harmonic transition-state theory on RPBE//rev-vdW-DF2 predicts that the reaction CHCHCHCHCHCC* → CCHCHCHCHCC* + H* on Mo(110) has a log10 k_fwd (s⁻¹) at 200 °C of 7.9, a log10 k_fwd (s⁻¹) at 300 °C of 8.8, a log10 k_fwd (s⁻¹) at 400 °C of 9.4 and a log10 of the site-normalized backward rate constant in s⁻¹ at unit coverages, 300 °C of 5.4.
LAK on r2SCAN geometries predicts that a Zn atom (bonded to 3 O and 1 H; to 4 O without the defect; 2.00 Å from the defect) at an O vacancy holding one H (charge +1; as H on metal; the missing O was bonded to 1 In, 1 Ga and 1 Zn; nearest metals Ga at 1.7 Å, Zn at 2.1 Å, In at 2.3 Å, Zn at 2.8 Å and Zn at 3.0 Å) in amorphous InGaZnO4 (remark: such values missed their lab check; a learned potential made the glass) has a nuclear quadrupole coupling constant C_Q of ⁶⁷Zn of 42.1 MHz.